Crystal & System & Functional & Remark & Base-10 logarithm of the uptake rate on Co(0001) relative to SiO2 at 150 °C & Base-10 logarithm of the uptake rate on Co(0001) relative to SiO2 at 250 °C & Base-10 logarithm of the uptake rate on Co(0001) relative to SiO2 at 350 °C \\
\hline
clean Co(0001) compared with amorphous SiO2 with an OH density of 4.1 nm⁻² & initial uptake of dicarbonyl(methylcyclopentadienyl)(nitrosyl)molybdenum with no inhibitor, at 10 Pa precursor & transition-state theory on rev-vdW-DF2//r²SCAN+rVV10 (no better than guessing on published processes) & this method missed its lab check on sticking probabilities; first steps on ideal surfaces, not a film's selectivity; one patch of a glass that a learned potential made; the slab has a lower form; this approach missed its lab check on selectivity; uptake on Co(0001) may be too high & 15.3 & 13.4 & 12.0 \\